Calculated properties

## BaLaCoO$_4$ [Cm]
r2SCAN+U results
density of states at the Fermi level: 0.12 per eV per atom

## KHgPS4 [P21/m]
r2SCAN+rVV10 results
b-axis electron effective mass: 0.48 m0
electron effective mass m$_e$* along the a direction: 1.8 m0
conduction-band effective mass normal to the (001) plane: 10 m0

## Ti3IrS6 [R-3]
r²SCAN results
interband contribution to ε$_2$ at 3 eV: 9.0
interband contribution to ε$_2$ at 5 eV: 8.7

## CeTl$_2$Sn [P4/mmm]
r²SCAN results
N_5d(E$_F$) of Ce in states/(eV·Ce atom): 0.51
N_4f(E$_F$) of Ce in states/(eV·Ce atom): 0.98
N_6s(E$_F$) of Tl in states/(eV·Tl atom): 0.082
N_6p(E$_F$) of Tl in states/(eV·Tl atom): 0.32
N_5s(E$_F$) of Sn in states/(eV·Sn atom): 0.058
N_5p(E$_F$) of Sn in states/(eV·Sn atom): 0.35

## Ag2FeCrO4 [P-3m1]
r2SCAN+U results
m$_h$* (ab plane): 3.1 m0
c-axis hole effective mass: 2.0 m0

## K$_2$BaAm$_2$O$_7$ [I4/mmm]
r²SCAN results
electron effective mass in the ab plane: 2.8 m0

## Y$_2$Au$_4$GaAl$_3$ [P$\bar{4}$m2]
r²SCAN results
average net Bader charge per Y atom: 1.78 e
average net Bader charge per Au atom: -2.23 e
average net Bader charge per Ga atom: 0.28 e
average net Bader charge per Al atom: 1.70 e

## Ba6Bi2SbP [P21/c]
r2SCAN+rVV10 results
mean Bader basin volume V$_{Bader}$ of Ba: 34.9 Å^3
mean Bader basin volume V$_{Bader}$ of Bi: 71.7 Å^3
mean Bader basin volume V$_{Bader}$ of Sb: 61.0 Å^3
mean Bader basin volume V$_{Bader}$ of P: 45.4 Å^3

## K$_2$OsCOBr$_5$ [Pnma]
r2SCAN+rVV10 results
formation energy: -1.11 eV atom⁻¹

## RbAm$_2$Cl$_8$ [C2/m]
r2SCAN+rVV10 results
density of states at the Fermi level with spin-orbit coupling: 0.78 per eV per atom

## Y$_4$Bi$_3$Sb [P2/c]
r2SCAN+rVV10 results
electron occupation of the 4d subshell per yttrium atom: 1.9
electron occupation of the 6s subshell per bismuth atom: 1.6
mean energy of the filled bismuth 6s states measured from the Fermi level: -10.83 eV
electron occupation of the 6p subshell per bismuth atom: 3.9
mean energy of the filled bismuth 6p states measured from the Fermi level: -2.28 eV
electron occupation of the 5s subshell per antimony atom: 1.5

## PdTe2 [Pnnm]
r2SCAN+rVV10 results
electron occupation of the 4d subshell per palladium atom: 9.2
mean energy of the filled palladium 4d states measured from the Fermi level: -3.64 eV
electron occupation of the 5s subshell per tellurium atom: 1.9
mean energy of the filled tellurium 5s states measured from the Fermi level: -12.03 eV
electron occupation of the 5p subshell per tellurium atom: 4.1
mean energy of the filled tellurium 5p states measured from the Fermi level: -3.92 eV

## Ti$_2$Cr$_3$Si$_4$ [P2$_1$/c]
r²SCAN results
mean Bader basin volume V$_{Bader}$ of Ti: 10.2 Å^3
mean Bader basin volume V$_{Bader}$ of Cr: 11.0 Å^3
mean Bader basin volume V$_{Bader}$ of Si: 16.4 Å^3

## C$_4$H$_6$O$_4$Zn [P2$_1$/c]
r2SCAN+rVV10 results
electron occupation of the 2p subshell per oxygen atom: 4.8
VBM-referenced center of mass of the occupied O 2p partial DOS: -2.98 eV

## MgPdAgIn [F$\bar{4}$3m]
r²SCAN results
d$_{NN}$(Mg–Ag): 2.84 Å
d$_{NN}$(Mg–Pd): 2.84 Å
d$_{NN}$(Pd–In): 2.84 Å

## VFeCo [I4mm]
r²SCAN results
CIELAB lightness: 78
colour parameter a*: 3
b* value: -2
CIELAB chroma C*: 4

## PaNS [P4/nmm]
r²SCAN results
CBM effective mass: 0.90 m0

## SrGaSn [P6$_3$/mmc]
r²SCAN results
average net Bader charge per Sr atom: 1.35 e
average net Bader charge per Ga atom: -0.45 e
average net Bader charge per Sn atom: -0.90 e

## BaAg$_2$GaF$_8$ [P$\bar{1}$]
r²SCAN results
mean Bader basin volume V$_{Bader}$ of Ag: 18.1 Å^3
mean Bader basin volume V$_{Bader}$ of Ba: 24.8 Å^3
mean Bader basin volume V$_{Bader}$ of Ga: 6.5 Å^3
mean Bader basin volume V$_{Bader}$ of F: 14.0 Å^3

## Cs$_2$TeBr$_4$Cl$_2$ [I4/mmm]
r2SCAN+rVV10 results
average net Bader charge per Cs atom: 0.87 e
average net Bader charge per Te atom: 1.55 e
average net Bader charge per Br atom: -0.52 e
average net Bader charge per Cl atom: -0.61 e

## AgHgSI [P2$_1$2$_1$2$_1$]
r2SCAN+rVV10 results
average net Bader charge per Ag atom: 0.39 e
average net Bader charge per Hg atom: 0.55 e
average net Bader charge per S atom: -0.51 e
average net Bader charge per I atom: -0.43 e

## CaAg$_2$Au$_2$ [I4/mmm]
r²SCAN results
volume-specific absorption cross-section σ$_{abs}$/V of a small sphere in H₂O (400–700 nm): 32 μm²/μm³
volume-specific absorption cross-section σ$_{abs}$/V of a small sphere in H₂O (700–1350 nm): 7.3 μm²/μm³

## Sr$_6$AsN$_2$Cl$_3$ [C2/m]
r2SCAN+rVV10 results
electron occupation of the 4s subshell per arsenic atom: 1.7
VBM-referenced center of mass of the occupied As 4s partial DOS: -8.69 eV
electron occupation of the 4p subshell per arsenic atom: 5.0
VBM-referenced center of mass of the occupied As 4p partial DOS: -0.57 eV
electron occupation of the 2p subshell per nitrogen atom: 4.9
VBM-referenced center of mass of the occupied N 2p partial DOS: -0.57 eV

## ordered Sn$_{0.25}$Ge$_{0.75}$ [P$\bar{4}$m2]
r²SCAN results
ρλ product along the least favorable axis: 532 ×10⁻¹⁶ Ω m²

## ZnTiAs$_2$O$_6$ [Cm]
r²SCAN results
size of the Ti NMR quadrupolar coupling C$_Q$: 27.8 MHz
highest nuclear quadrupole resonance frequency of titanium: 5.64 MHz

## CaMgBi2 [P4/nmm]
r2SCAN+rVV10 results
unscreened Drude plasma energy: 4.83 eV
lowest unscreened intraband plasma energy over electric-field directions: 0.49 eV
lowest volume plasmon energy E$_p$: 1.65 eV
optical transparency window width ΔE above the plasmon: 0.00 eV
α$_s$ (opaque sample): 49 %
T$_{lum}$ (film thickness 10 nm): 35 %

## Sr$_2$In$_7$Ge [P$\bar{4}$m2]
r²SCAN results
volume-specific absorption cross-section σ$_{abs}$/V of a small sphere in H₂O (400–700 nm): 11 μm²/μm³
volume-specific absorption cross-section σ$_{abs}$/V of a small sphere in H₂O (700–1350 nm): 4.3 μm²/μm³

## BaSr$_2$ZnO$_4$ [Cmcm]
r²SCAN results
slope of E$_g$ versus pressure: 41.5 meV/GPa
calculated ∂E$_g$/∂(ln V): -3.74 eV
calculated a$_V$ (lowest direct gap): -4.38 eV
hydrostatic bulk modulus: 90.1 GPa

## Fr$_3$LuF$_6$ [I4/m]
r2SCAN shifted to the HSE06 gap results
energy at which direct absorption first reaches 1 per micrometre: 7.67 eV
calculated absorption onset relative to the band gap: 0.43 eV
energy at which direct absorption first reaches 10 per micrometre: 9.57 eV
absorption coefficient at 589 nm from direct transitions: 0.00 per μm
ideal solar cell efficiency for a 0.5 μm thick absorber with direct absorption only: 0.0 %

## Zr$_3$Pt$_4$ [R$\bar{3}$]
r²SCAN results
real dielectric function ε$_1$(633 nm): 0.92
imaginary permittivity ε″ at 633 nm: 21

## K₂TaPN₄ [No. 82]
r2SCAN shifted to the HSE06 gap results
refractive index extrapolated to infinite wavelength: 2.11
high-frequency relative permittivity: 4.44
index of refraction at 589 nm: 2.18
long-wavelength Δn: 0.016
optical birefringence at 589 nm: 0.019
Abbe's number: 20

## Ba$_2$GaF$_8$ [P$\bar{1}$]
r²SCAN results
unscreened plasma frequency: 0.70 eV
root-mean-square Fermi velocity: 0.66 ×10⁵ m/s
electrical resistivity times electron MFP: 73.5 ×10⁻¹⁶ Ω m²
minimum unscreened plasma frequency: 0.31 eV
ω$_p$,max: 1.08 eV
ρλ product along the best axis: 33.8 ×10⁻¹⁶ Ω m²